First-principles data

1. CdPbSe₂ [R-3m], [0001] axis strained uniaxially by +1%: r²SCAN strain averaged over the two transverse directions -0.332 %